DFT results

Task: estimate the r2SCAN+rVV10 result for CaPbF6 in P42/m.
Answer: volume 12.8 Å³ per atom

Q: What does vdW-DF-cx give for trigonal I2 La2 Te1 in #164?
A: The formation energy is -1.52 eV per atom.

Q: What does HSE06 hybrid DFT give for Na6BiAs in P-6m2?
A: The volume is 27.8 Å³ per atom.

Task: estimate the r2SCAN meta-GGA result for cubic Ag2 Gd1 In1 in #225.
Answer: shear modulus 25 GPa and Young's modulus 69 GPa

Task: estimate the r2SCANh result for trigonal Ge1 H1 In1 Sr1 in #156.
Answer: magnetic moment 0.00 μB per atom

Task: estimate the r2SCAN meta-GGA result for trigonal Ce1 Ga1 Si2 in #164.
Answer: largest atomic moment 0.88 μB, magnetisation 0.14 T and size of the spin polarisation at Fermi level 48 %

Task: estimate the GGA-PBE result for hexagonal Al1 Cs6 Sb3 in #176.
Answer: density 3.54 g/cm³, energy above competing phases 17 meV/atom, cohesive energy 2.00 eV/atom and states at Fermi level 0.48 per eV per atom

Q: What does r2SCAN meta-GGA give for tetragonal B2 Mo1 Si1 Zr4 in #140?
A: The theoretical band gap is 0.00 eV.

Q: What does r2SCAN+U give for MnCrO3 in Ibca?
A: The largest atomic moment is 3.47 μB, the magnetisation is 1.58 T and the lead of parallel spins over the best other order is 2 meV per magnetic atom.

Q: What does r2SCAN+rVV10 give for FeCoPt2 in I4/mmm?
A: The largest atomic moment is 3.36 μB, the magnetisation is 1.29 T, the size of the spin polarisation at Fermi level is 33 % and the lead of parallel spins over the best other order is 20 meV per magnetic atom.

Task: estimate the r2SCAN meta-GGA result for tetragonal C1 Fe3 Nb2 Ti1 in #141.
Answer: largest atomic moment 2.56 μB, magnetisation 0.68 T, size of the spin polarisation at Fermi level 2 % and lead of parallel spins over the best other order 191.5 meV per magnetic atom

Q: What does r2SCAN meta-GGA give for triclinic K1 P1 Pt4 in #2 (NSP calculation)?
A: The volume is 25.6 Å³ per atom.

Q: What does r2SCAN meta-GGA give for rhombohedral K2 O6 Tc1 U1 in #166?
A: The theoretical band gap is 0.72 eV.

Task: estimate the derived from the RPA on formation and cohesion (on PBEsol's orbitals) result for rhombohedral lanthanum scandate in #161.
Answer: formation energy per O atom by the RPA -6.23 eV

Q: What does r2SCAN meta-GGA give for rhombohedral Ag2 Br6 Os1 in #148?
A: The volume is 28.2 Å³ per atom.

Task: estimate the r2SCAN meta-GGA result for YHfRhAs2 in R3m.
Answer: formation energy -1.25 eV per atom

Task: estimate the r2SCANh result for monoclinic Bi1 O6 Sc1 Sr2 in #14.
Answer: theoretical least direct gap 3.71 eV, theoretical band gap with spin-orbit coupling 3.66 eV, density 6.37 g/cm³ and energy above competing phases -60 meV/atom

Q: What does r2SCAN+U give for monoclinic Ba2 Co1 Nb1 O6 in #15?
A: The magnetic moment is 0.00 μB per atom.

Q: What does r2SCAN+U give for tetragonal Mo1 O4 Sb1 in #109?
A: The magnetic moment is 0.00 μB per atom.

Task: estimate the r2SCAN meta-GGA result for monoclinic Cl1 O3 Rb1 U1 in #11.
Answer: formation energy -2.93 eV per atom

Q: What does HSE06 hybrid DFT give for half-Heusler LiMgBi?
A: The theoretical band gap is 0.71 eV.
When LiMgBi (F-43m) is measured, the band gap is 0.4 eV (antifluorite type).

Q: What does r2SCAN+U give for tetragonal vanadium antimonate in #109?
A: The largest atomic moment is 1.53 μB, the magnetisation is 0.35 T and the lead of parallel spins over the best other order is 2.3 meV per magnetic atom.

Task: estimate the r2SCAN meta-GGA result for hexagonal Al9 Fe2 Zr8 in #187.
Answer: volume 18.0 Å³ per atom

Task: estimate the GGA-PBE result for orthorhombic Cu1 Li3 O4 in #63.
Answer: magnetic moment 0.05 μB per atom